Computed values

Y6GaSn2 (P-62m) | optB88-vdW (remark: doubtful: it includes the strain energy of another functional's geometry) | ΔH<sub>f</sub> -0.6 eV per atom
CdTiTeO<sub>6</sub> (P312, No. 149) | MACE-MPA-0+D3(BJ) (machine-learned potential) | ΔH<sub>f</sub> -1.9 eV per atom
WTi<sub>2</sub>IrO<sub>8</sub> (Cmm2, No. 35) | HSE06 | ΔH<sub>f</sub> -2.3 eV per atom
Zr<sub>4</sub>Au<sub>4</sub>AlGa<sub>3</sub> (P-43m, No. 215) | r2SCAN | ΔH<sub>f</sub> -0.7 eV per atom
Ti4Cu5Ag7 (P-43m) | PBEsol | ΔH<sub>f</sub> 0.1 eV per atom
MgOsO4 (Cmmm) | r2SCAN | ΔH<sub>f</sub> -1.7 eV per atom
Ag<sub>3</sub>Te (Pm-3m, No. 221) | r2SCAN+SOC (remark: doubtful: it includes the strain energy of another functional's geometry) | ΔH<sub>f</sub> 0.0 eV per atom
FePt<sub>5</sub> (P-62m, No. 189) | HSE06 (remark: doubtful: it includes the strain energy of another functional's geometry) | ΔH<sub>f</sub> -0.3 eV per atom
GaSBr (Pmn2<sub>1</sub>, No. 31), 2D sheet, 1L nanosheet | MACE-MPA-0+D3(BJ) (machine-learned potential) | ΔH<sub>f</sub> -0.9 eV per atom
Ca2Cu2Si (C2/c) | r2SCAN+D3(BJ) | ΔH<sub>f</sub> -0.3 eV per atom
Zr<sub>5</sub>NbB<sub>4</sub>C (C2/m, No. 12) | PBEsol | ΔH<sub>f</sub> -0.5 eV per atom
Zr<sub>2</sub>TiAl<sub>3</sub> (P6<sub>3</sub>/mmc, No. 194) | PET-MAD-S 1.6 (machine-learned potential) | ΔH<sub>f</sub> -0.5 eV per atom
Zr2AuAg (P4mm) | PET-OMAD-S (machine-learned potential) | ΔH<sub>f</sub> -0.4 eV per atom
SrZnOTe (P6<sub>3</sub>mc, No. 186) | PBEsol | ΔH<sub>f</sub> -1.6 eV per atom
WMoS<sub>2</sub>Se<sub>2</sub> (Pmc2<sub>1</sub>, No. 26) | HSE06+D3(BJ) (remark: doubtful: it includes the strain energy of another functional's geometry) | ΔH<sub>f</sub> -0.8 eV per atom
Ag4Hg2SiGeSe4Te4 (C2) | LDA (remark: doubtful: it includes the strain energy of another functional's geometry) | ΔH<sub>f</sub> 0.0 eV per atom